Crystal; Symmetry; System; Theory; Remark; Result
a free-standing (100) film of 6 cation layers cut from antipolar orthorhombic (Pbca) ZrO2; -; indexed on a 10.1 × 5.3 × 5.1 Å cell, at -1.5% biaxial strain, bare; r²SCAN+rVV10; not checked against measurements; "spacing between cation layers 1 and 2 (counted from the surface, mean of both faces) 2.322 Å; spacing between cation layers 2 and 3 (counted from the surface, mean of both faces) 2.738 Å; spacing between cation layers 3 and 4 (counted from the surface, mean of both faces) 2.362 Å"
surface-hydroxylated m-HfO2(-111) (2.3 OH_t and 2.3 OH_br per nm²); -; "surface Hf atom (bonded to 7 O, and to Cl of the adsorbate; 1.8 Å below the adsorbate-free surface's top heavy atom) beside intact adsorbed ZrCl4, coverage 0.76 × 10¹⁴ cm⁻²"; r²SCAN+rVV10; "at best metastable, as a reacted form is lower; a bond of the surface opens"; "shortest bond length Hf-O 2.03 Å; longest bond length Hf-O 2.44 Å; bond length Hf-Cl (to the adsorbate) 3.12 Å"
S at the coincidence boundary between Cu (001) and TiN (001); -; one solute per 0.83 nm² of interface, lattice-matched at 13:9 surface cells with a 33.7° twist, mismatch strain of 1.5% and 1.5% taken up by TiN; RPBE; "not checked against measurements; an idealized interface, with no sites tried inside the TiN"; segregation energy from a substitutional site in bulk Cu (negative if bound) (most stable site) -1.29 eV
monoclinic IGZO (InGaZnO4); P2/m; O self-interstitial (O_{i}), ordered cations, ground-state configuration in each charge state; DD-r²SCAN; not checked against measurements; "relaxation volume (charge +1, Fermi level at the valence band top) 13.4 Å³; relaxation volume (charge +1, Fermi level at the conduction band bottom) 17.1 Å³"
Cl substituting for Ru at the coincidence interface of RuAl(110) with Ti(0001); -; substituting on the most open Ru site, one solute atom per 1.26 nm², matched at 10:18 surface cells, rotated by 5.3°, Ti strained by -2.2% and -4.2%; r2SCAN; "not checked against measurements; an idealized interface, with no sites tried inside the Ti; a lower structure may exist; a lower, rearranged form isn't counted"; segregation energy from a substitutional site in bulk RuAl (negative if bound) -1.19 eV
O-site vacancy in amorphous quaternary In–Ga–Zn–O, In:Ga:Zn = 3:1:1; -; N = 168 atoms, sample 5; r²SCAN + transition-state theory; "a learned potential made the glass; not checked against measurements; corrected for the glass's own relaxation"; "activation energy of the defect's diffusivity (charge +2, 100 to 400 °C) 0.93 eV; log10 of the diffusivity's Arrhenius prefactor in cm²/s (charge +2, 100 to 400 °C) -2.7"
clean Cu(111); -; one impact of a neutral 75 eV Ar atom, θi = 0° from the normal, aim point 0.1 Å off the topmost Cu, impact parameter b = 0.10 Å (top Cu) and 1.36 Å (Cu, 2.1 Å deep), T_slab = 0 K; r²SCAN+rVV10 on r²SCAN geometries; "not checked against measurements; the pseudopotentials make the closest collision's repulsion too high; a longer run might end differently; one trajectory, not a mean"; lasting energy change (of the relaxed slab and whatever left it, at rest, over the untouched slab and the free projectile) 1.71 eV
clean Mo(110); -; "bis(ethylbenzene)molybdenum adsorbed on a full inhibitor layer of butylphosphonic acid (bound by BuPO3H2 → PC4H10O3* + ½ H2; 5.9 per nm²), A = 1.54 nm² per cell"; optB88-vdW//r²SCAN+rVV10; not checked against measurements; molecular adsorption energy (negative if bound) -0.70 eV
amorphous mixed oxide of indium, gallium and zinc in the atomic proportions 4:2:3; -; O atom (bonded to 2 In and 2 Zn at 1.93 to 2.47 Å), quenched structure 6, no defects; r²SCAN with semicore states; "such values missed their lab check; a learned potential made the glass"; quadrupole coupling C_Q of ¹⁷O 4.19 MHz
amorphous porous organosilicate (SiCOH) with a 2:3 molar ratio of methyl groups to silicon (Si27C18O45H54 structural model); -; one triplet O2 molecule; transition-state theory on r²SCAN+rVV10; "not checked against measurements; the glass is a bond-switching model; the search can miss sites where the gas takes an electron or reacts; may be far too high, as there is hardly a barrier; uncertain by an order of magnitude or more; a real film may be far more permeable; in some cells the top is approximate, as no saddle converged, or a lower path may be missing"; "log10 of the permeability in mol/(m s Pa) (dilute gas, 25 °C, median over 5 cells) -11.1; log10 of the permeability in mol/(m s Pa) (dilute gas, 200 °C, median over 5 cells) -11.6; log10 of the permeability in mol/(m s Pa) (dilute gas, 400 °C, median over 5 cells) -11.8"
am-Ga2O3; -; Ga atom (bonded to 4 O at 1.81 to 1.90 Å) (the higher in coupling of 2 such), quenched structure 1, no defects; r2SCAN; "such values missed their lab check; a learned potential made the glass"; "quadrupole coupling C_Q of ⁷¹Ga 22.4 MHz; field-gradient asymmetry η 0.21"
[Ru(H2O)6]³⁺(aq) + C6H5O3⁻(aq) ⇌ [Ru(C6H5O3)(H2O)4]²⁺(aq) + 2 H2O; -; ligand, in any protonation state: maltolate; r²SCAN-D4/SMD//B3LYP-D4 with no outer waters; "the same calculation in ωB97M-V/SMD missed its lab check; the method's mean absolute error on like measurements is 8.8 log units"; log10 of the binding constant at 25 °C 32.2
gas-phase reaction RuCp2 + Si(NH2)4 → Ru(NHSi(NH2)3)Cp + CpH; -; "second reactant: a molecular model of an amino group; surface modeled: silicon nitride"; ωB97X-D3(BJ); the new group bends back onto the metal, which a surface may not allow; "Ru-N distance (new bond in the first product) 1.97 Å; Ru-N Mayer bond order (new bond in the first product) 0.68; Hirshfeld charge on the Ru in the first product 0.30 e"
amorphous mixed oxide of indium, gallium and zinc in the atomic proportions 5:1:6; -; "O atom (bonded to 2 In and 2 Zn; 3.01 Å from the defect) at an O vacancy holding one H (charge -1; as H on metal; the missing O was bonded to 1 In and 3 Zn; nearest metals Zn at 1.6 Å, Zn at 1.8 Å, In at 2.0 Å, Zn at 2.2 Å and Zn at 3.1 Å)"; HSE06 on r²SCAN geometries; "such values missed their lab check; a learned potential made the glass; it may ionize in a larger cell; metals trap two of the electrons, and in HSE06 such forms are almost never as stable as charge +1"; quadrupole coupling C_Q of ¹⁷O 2.28 MHz
freestanding (111)-oriented Hf0.5Zr0.5O2 thin film 5 cation layers thick, cut from the ferroelectric orthorhombic Pca2_1 phase; -; polar axis along c, alternating Hf and Zr planes, 1 NH3 adsorbed per 45 Å² surface cell on each side; one-shot HSE06 on r²SCAN+rVV10 orbitals and geometries; "not checked against measurements; sensitive to the arrangement of H"; change in ionisation energy from the bare film (from the bulk band edge, mean of both faces) -1.24 eV
gaseous Ge(allyl)Cl3; -; -; PBE0-D3(BJ); -; "shortest Ge-C distance (centre to ligand) 1.944 Å; longest Ge-C distance (centre to ligand) 3.741 Å; Ge-Cl distance (centre to ligand) 2.135 Å; intrinsic atomic orbital charge on the central Ge 1.03 e; Bader charge on the central Ge 1.84 e"